Simulation summary

Within r²SCAN, the (210) facet of zirconium mononitride [Fm-3m] (Zr atom 0.13 Å beneath the outermost atom of a slab with a stepped cut, thickness 15.4 Å, in-plane cell 4.59 Å × 10.25 Å) (remark: r2SCAN probably overstates the clean faces' magnetism) is found to have a QTAIM atomic charge of 1.95 e, a shortest zirconium-nitrogen distance of 2.091 Å and a local magnetic moment of 0.00 μ_B.
Within r²SCAN, the (010) facet of hafnia [Pca2₁] (polar orthorhombic structure, axes b < c < a, 20.1 Å slab, with a stepped cut in a cell of 5.24 × 10.10 Å, for the Hf atom 1.00 Å below the outermost atom) is found to have a QTAIM atomic charge of 2.58 e and a shortest hafnium-oxygen distance of 1.932 Å.
The (01-11) facet of silicon dioxide [P3₁21] (α-quartz structure, 16.7 Å slab, with a stepped cut in a cell of 7.31 × 9.83 Å at 110°, on one of the slab's two faces, for the outermost O atom) was studied in r²SCAN (remark: the slab may have begun to change phase, so it may depend on the thickness; the clean faces are a reconstruction, which may need heat to form; may depend on the slab's thickness; the indices depend on the axes' setting, which may be turned 180° about c from the usual one), where its QTAIM atomic charge equals -1.60 e, its shortest O-Si interatomic distance, lower of 2 distinct values equals 1.655 Å and its minimum O–Si separation (largest of its 2 different values) equals 1.671 Å.
Within r²SCAN, the (10-10) facet of Pd₂Al₃ [P-3m1] (D513 structure, 18.2 Å slab, cut between atomic planes 1.22 Å apart, with Al outermost on one side and Pd and Al on the other, reconstructed in a cell of 5.16 × 8.43 Å, on the side cut with Pd and Al outermost, for the Al atom 0.13 Å below the outermost atom) is found to have a QTAIM atomic charge of 1.49 e and a shortest aluminum-palladium distance of 2.512 Å.
The (10-10) facet of Ni₂Al₃ [P-3m1] (D513 structure, 17.3 Å slab, cut between atomic planes 1.16 Å apart, with Al outermost on one side and Ni and Al on the other, reconstructed in a cell of 6.30 × 6.30 Å at 101°, on the side cut with Ni and Al outermost, for the Al atom 0.99 Å below the outermost atom) was studied in r²SCAN, where its QTAIM atomic charge equals 1.62 e and its shortest aluminum-nickel distance equals 2.373 Å.
The (100) facet of iridium monosilicide [Pnma] (MnP-type structure, axes b < a < c, 16.6 Å slab, with a stepped cut in a cell of 6.50 × 7.06 Å at 63°, on one of the slab's two faces, for the Ir atom 1.49 Å below the outermost atom) was studied in r²SCAN, where its QTAIM atomic charge equals -1.54 e and its shortest iridium-silicon distance equals 2.352 Å.
The (111) surface of ZnSe [F-43m] (19.6 Å slab, with a stepped cut in a cell of 8.02 × 8.02 Å at 60°, on one of the slab's two faces, for the Se atom 0.10 Å below the outermost atom) was studied in r²SCAN (remark: may depend on the slab's thickness), where its QTAIM atomic charge equals -0.84 e and its shortest selenium-zinc distance equals 2.479 Å.
Within r²SCAN, the (01-12) facet of tungsten carbide [P-6m2] (stepped WC-type slab (16.1 Å thick, 5.79 × 5.82 Å lateral cell), one of its two surfaces, W at 0.22 Å depth below the top atom) (remark: r2SCAN probably overstates the clean faces' magnetism) is found to have a QTAIM atomic charge of 1.39 e and a shortest tungsten-carbon distance of 1.893 Å.